Simulation summary

DD-RSH-CAM run on luzonite Ga₀.₇₅Al₀.₂₅As, Nb incorporated on the Al sublattice, alloy with ordered site occupancies (remark: less sure for a partly filled d or f shell; a charge may not be stable) finished: double donor level (2+/+) above Ev = 0.00 eV, double donor level (2+/+) below Ec = 1.89 eV
HSE06 run on monoclinic ZrO₂, vanadium incorporated on the Zr sublattice, charge -2, spin 3/2, about C1 symmetry, nucleus: O with 3 Zr at 2.10 to 2.23 Å and 1 V at 2.26 Å, 2.26 Å from the atom with the most spin finished: principal component of A(¹⁷O) with the smallest absolute value = -0.38 MHz, principal component of A(¹⁷O) with the second-largest magnitude = -2.03 MHz, largest-magnitude principal value of the ¹⁷O hyperfine tensor = -2.22 MHz, A_iso^core(¹⁷O) = 0.24 MHz
harmonic transition-state theory on rev-vdW-DF2 run on reaction HI* → H* + I* on Ru(0001) precovered with 2.5 acac per nm², 1.59 nm² cell, acac: acetylacetonate (remark: this method missed its lab check on clean surfaces' barriers; an adsorbed state may be short-lived; only a state on top of the layer, and a chemisorbed one may have been missed; the layer rearranges into a higher form than its reference, and a lower one may exist; a lower path, on which other bonds change too, may exist; the saddle is mainly another motion than the bond's breaking) finished: log10(kf/s⁻¹) at 200 °C = 7.9, log10(kf/s⁻¹) at 300 °C = 8.7, log10(kf/s⁻¹) at 400 °C = 9.3
HSE06 run on GaN, complex of Li incorporated on the Ga sublattice and F at an interstitial site, total spin moment of 0 μB in the -1 charge state and 1 μB in the -2 charge state finished: double acceptor level (-/2-) above Ev = 2.16 eV, double acceptor level (-/2-) below Ec = 1.05 eV
spin-polarized r2SCAN+rVV10 on geometries relaxed without spin run on MFM capacitor of tetragonal (P4mm) KNbO₃ (001) with its Co-terminated CoAl(001) top and bottom electrodes shorted, 16 cation planes, lower termination NbO₂, upper termination KO, CsCl-structured CoAl electrodes epitaxially strained to the film, no intermixing, single domain, P away from the lower interface (remark: the same calculation in HSE06 missed its lab check; carriers spilled into the film in r2SCAN+rVV10, so barriers and fields reflect a pinned band edge, not the interface) finished: Φn (P pointing away from the interface) = 0.46 eV, electron injection barrier at the electrode to which the polarization points = -0.25 eV, p-type Schottky barrier with polarisation pointing away from the interface = 1.52 eV, φBp at the interface where P points from the film into the electrode = 2.23 eV
r2SCAN+rVV10//rev-vdW-DF2 run on AlCp(N(CH₃)₂)2(ad) → Al(N(CH₃)₂)2(ad) + Cp(ad) on RuAl(110) (Al/Ru-terminated) (remark: the same calculation in rev-vdW-DF2 missed its lab check; an adsorbate's ring lies on the surface, and has nearly left its metal; the slab's lower magnetic state isn't used) finished: activation energy (Ea) relative to the adsorbed reactant state = 0.72 eV
HSE06-D3(BJ) on r2SCAN+rVV10 geometries run on antiparallel bilayer of CdI2-type ZnCl2 on HfS2 midway between AbC AcB and AbC BaC stacking, site letters run upward, cations lowercase and anions uppercase, layers constrained to equal in-plane lattice constants (remark: not checked against measurements; sensitive to the layer spacing, which this method didn't relax) finished: E − E(AbC AcB) = 18.54 meV per unit cell
rev-vdW-DF2 run on clean (110) facet of NiAl, ordered monolayer of the thiol C8H18S (R-SH → RS* + ½ H2, R = octyl), 4.33 molecules/nm², 1 per cell (remark: this kind of calculation missed its lab check; such changes were mostly too negative) finished: work-function modification Δϕ due to the coating = -1.30 eV
rev-vdW-DF2//r2SCAN+rVV10 run on S-adsorbed Si(100) (θ = 6.8 S/nm², clean starting surface: p(2×2), buckled dimers), removal of one surface atom as Si(g), A = 1.18 nm² per surface cell (remark: not checked against measurements; a rebuilt layer, which a real surface needn't reach; an upper bound) finished: removal energy of the most easily removed site found, with surface species providing any ligands = 5.62 eV
r2SCAN on r2SCAN+rVV10 geometries run on isolated slab with 4 metal-atom layers built from bulk ferroelectric Pca21 Hf₀.₅Zr₀.₅O₂ in the (100) orientation, polar axis: c, ordering: alternate Hf and Zr planes, adsorbate loading per face: 2 H₂O per 26 Å² (remark: not checked against measurements; sensitive to the arrangement of H) finished: E_vac(P+ face) − E_vac(P− face) = -0.26 eV
HSE06 run on sapphire (Al₂O₃), Ta incorporated on the Al sublattice, charge -1, spin 3/2, about C3 symmetry, nucleus: Al with 6 O at 1.84 to 2.01 Å, 3.51 Å from the atom with the most spin, mean of 3 alike (remark: the isotropic part lacks core polarization) finished: smallest-magnitude principal value of the ²⁷Al hyperfine tensor = 7.57 MHz, intermediate-magnitude principal component of A(²⁷Al) = 7.67 MHz, largest-magnitude principal component of A(²⁷Al) = 9.65 MHz
HSE06 run on Ca/Ta co-doped tetragonal ZrO₂ (P42/nmc) with 6.25% Ca and 12.5% Ta on the cation sites, fully relaxed Zr₂₆Ta₄Ca₂O₆₄ supercell, one special quasi-random structure (remark: not checked against measurements; the tetragonal cell is distorted, and is tetragonal only on average) finished: calculated band gap Eg (counting any defect levels) = 5.42 eV
r2SCAN + T-matrix and Boltzmann transport run on zinc-blende AlP, Zn at an interstitial site, q = +2, defect density 1×10²⁰ cm⁻³, without phonon-carrier scattering (remark: this method missed its lab check on dopants that give free carriers; the defect's scattering is probably a little low) finished: kL (T = 300 K, boundary scattering length 20 nm) = 9.86 W m⁻¹ K⁻¹, kL (T = 300 K, boundary scattering length 100 nm) = 18.1 W m⁻¹ K⁻¹, kL (T = 300 K, boundary scattering length 1000 nm) = 29.1 W m⁻¹ K⁻¹
HSE06 run on hafnon (HfSiO₄), complex of La incorporated on the Hf sublattice and Ti incorporated on the Hf sublattice, charge +1, spin 1, about C1 symmetry, nucleus: O with 1 Si at 1.64 Å and 1 Hf at 2.07 Å, with the most spin finished: a_iso(¹⁷O) = -29.7 MHz, ¹⁷O anisotropic hfi parameter (A∥ − a)/2 = -49.2 MHz, e²qQ/h for ¹⁷O = -9.71 MHz, η = 0.75, local spin population from Voronoi analysis = 0.601 electrons, Ns↑ − Ns↓ in the atom's PAW sphere = 0.012 electrons
DD-r2SCAN run on C in Fd3̄m, Cd at a substitutional site, total spin moment of 3 μB in the +1 charge state and 2 μB in the 0 charge state finished: mass-weighted displacement ΔQ between charge states +1 and 0 = 0.56 amu^½ Å, largest shift in atomic position between the relaxed +1 and 0 charge states = 0.04 Å
ωB97M-V//ωB97X-D3(BJ) run on gas-phase dissociative electron attachment e⁻ + TeCl(NEt2) → Te(NEt2) + Cl⁻ (remark: not checked against measurements) finished: thermodynamic energy threshold E_thr at 0 K = -0.85 eV
r2SCAN run on (1 1 0)-oriented CuAu surface in P4/mmm, L10 structure, 17.1 Å slab, with a stepped cut in a cell of 2.84 × 7.18 Å, for the Cu atom 2.45 Å below the outermost atom finished: net Bader charge = 0.34 e, nearest Cu–Au separation = 2.653 Å
RPBE//r2SCAN+rVV10 run on mixed H/Br-terminated Ge(110), made from the one-H-per-top-Ge-atom surface by replacing 4.4 H per nm² with Br, A = 1.36 nm² per surface cell (remark: r2SCAN+rVV10 missed its lab check on level shifts) finished: change in vacuum level on surface modification, aligned to the potential in the slab interior = 0.96 eV
transition-state theory on RPBE with PBEsol's prefactor run on individual Cl atom on the (111) surface of Pd (remark: the same calculation in r2SCAN+rVV10 missed its lab check on barriers; the slab's magnetism may be an artefact) finished: site-to-site jump frequency per path along the easiest direction at 25 °C = 2e+10 s⁻¹, site-to-site jump frequency per path along the easiest direction at 100 °C = 5.6e+10 s⁻¹
r2SCAN run on a Si dangling bond (backed by two O and one Si) near the interface of SiO2 on Si(110), 1.4 Å into the amorphous SiO2 from interface 1, total charge 0, reaction: Si-H + HCl → Si-Cl + H2 (remark: one path at one site in one model; the products have a lower arrangement; not checked against measurements) finished: Ea,rev = 1.61 eV, energy of reaction (final minus initial state) = -0.34 eV
binary-encounter-Bethe (BEB) theory on Hartree-Fock orbitals with an ωB97M-V threshold run on gaseous Pt(CO)2(NCMe), name: (acetonitrile)dicarbonylplatinum (remark: not checked against measurements) finished: Maxwellian-averaged ionization rate coefficient at an electron temperature of 2 eV = 3.7e-16 m³/s, Maxwellian-averaged ionization rate coefficient at an electron temperature of 3 eV = 2.9e-15 m³/s, Maxwellian-averaged ionization rate coefficient at an electron temperature of 5 eV = 1.9e-14 m³/s, Maxwellian-averaged ionization rate coefficient at an electron temperature of 10 eV = 1e-13 m³/s
LAK ΔSCF on r2SCAN geometries run on amorphous In-Ga-O with In:Ga = 3:1, O atom (neighbours In at 2.10 Å (which has 5 O), In at 2.13 Å (4 O), In at 2.19 Å (6 O), In at 2.27 Å (7 O); 2.68 Å from the defect) at an O vacancy holding one H (charge +1; as H on metal; the missing O was bonded to 4 In; nearest metals In at 1.9 Å, In at 2.3 Å, In at 2.6 Å, In at 2.8 Å and In at 3.3 Å) (remark: not checked against measurements; a learned potential made the glass; without the cell's charged background, about 0.2 eV higher per unit of positive charge) finished: ΔBE(O 1s) relative to the O mean in the defect-free film = 0.52 eV
r2SCAN ΔSCF on HSE06 geometries run on Si₃N₄ on polar GaN surfaces, Ga atom (bonded to 4 N at 1.85 to 1.99 Å; 2.5 Å from the defect's centre; 1.6 Å into the GaN from the interface at the N face (000-1) of GaN) at a Si dangling bond (backed by three N) (charge +1; 0.6 Å into the amorphous Si3N4 from the interface at the N face (000-1) of GaN) in a stack (remark: atoms' shifts narrowly missed their lab check; one small model of the interface) finished: Ga 2p BE shift (reference: mean line position inside defect-free GaN) = 0.91 eV
a mean-field microkinetic model on r2SCAN+rVV10//rev-vdW-DF2 (worse than guessing on published processes) run on thermal ALD of Rh on Rh(100) from [RhCl(CO)2]2, then CH3OH, doses: 10 Pa for 2 s then 100 Pa for 10 s, with 5 s purges (remark: this model missed its lab check; the model has no sink for the precursor's carbon, so any that stays limits growth; unlimited, CVD-like growth from an endless supply of gas) finished: net Rh deposition per ALD cycle at 300 °C = 1.6 atoms/nm²
rev-vdW-DF2 run on solid Hf(C15H28N3)(NMe2)3 (C15H28N3 has SMILES CN(C)C(=NC1CCCCC1)[N-]C1CCCCC1), molecular solid, P21/c, 4 f.u. per primitive cell, assumed isostructural with the titanium analogue finished: average hafnium–nitrogen bond length = 2.136 Å, intermolecular d_min(H···H) = 2.12 Å, shortest intermolecular d(C···H) = 2.82 Å, intermolecular d_min(C···C) = 3.59 Å
B3LYP-D4/C-PCM run on Si-Si bond of the SiGe cluster model Si(OH)₃-Si(SiH₃)₂GeH₃ undergoing oxidation by HO₂⁻ in aqueous solution, 3 extra explicit H2O, [etchant] = 1 M, multistep oxidation pathway (remark: this method missed its lab check) finished: increase in Gibbs energy at 25 °C across the pair of points setting the barrier in ωB97M-V = 43.2 kJ mol⁻¹
HSE06 run on interstitial H in amorphous In-Ga-Zn oxide (In:Ga:Zn = 10:1:1), mean over samples, Fermi level at the conduction band minimum, against ½H2 (remark: a learned potential made the glass; the activation energy is too high, to judge by measurements) finished: sum of the lowest formation energy and the long-range migration barrier, charge +1 = -0.28 eV
r2SCAN run on ZrN in Fm3̄m, interstitial In diffusion finished: Bader charge of In in the lowest-energy configuration = -0.71 e, local magnetic moment on In in the most stable configuration = 0 μB, relaxation volume Ω_rel of the lowest-energy state = 30.8 Å³, shortest In-N distance in the lowest-energy state = 2.03 Å, shortest In-Zr distance in the lowest-energy state = 2.51 Å
r2SCAN with HSE06 band edges run on rhombohedral LaAlO3 in R-3c, interstitial Ru, in the growth that favours it most, with chemical potentials relative to the elements of 0 eV for Ru (remark: a lower state may be missing; not checked against measurements) finished: defect formation energy at the valence band maximum (q = +3) = 1.10 eV, defect formation energy at the valence band maximum (q = +2) = 2.45 eV, defect formation energy at the valence band maximum (q = +1) = 4.44 eV, defect formation energy at the valence band maximum (q = 0) = 7.33 eV, midgap formation energy = 7.10 eV
r2SCAN run on Pd₂Al₃ in P3̄m1, free-standing [101̄0] NW (diameter 1.03 nm), wire stoichiometry Al₂₂Pd₁₆, 38-atom 1D unit cell, axial current, 300 K, resolved by projection on spheres around the atoms finished: ballistic conductance fraction at undercoordinated sites = 78.0 %
r2SCAN run on RhSi in Pnma, interstitial C, another low site, C next to 1 Si and 3 Rh, 1.50 Å from the nearest ideal Si site finished: ħω_min of the three C normal modes (frozen host) = 60 meV, C vibrational energy ħω (middle of three modes, frozen host lattice) = 66 meV, highest of the three localised-mode energies of carbon (frozen host) = 96 meV
HSE06 run on complex of one oxygen vacancy and 2 hydrogen atoms near the a-ZrO₂/a-Al₂O₃ interface, a-Al₂O₃ side of interface 1, d = 0.1 Å (remark: one site in one model; the passivant doesn't stay bonded at the defect; the defect moves or rebonds away from this site; its depth differs with its charge; this method missed its lab check) finished: isotropic 91Zr hyperfine parameter at the most spin-polarized atom in charge state +3 = -51.1 MHz